Formula  Case  Functional  Remark  Log10 of the equilibrium fractional coverage by the intact molecule, ignoring reactions (250 °C)
clean rhodium (111) surface  aniline adsorbed, 10 Pa gas pressure, 0.99 nm² cell  transition-state theory on r²SCAN+rVV10  r2SCAN+rVV10's magnetism here may be an artefact  0.0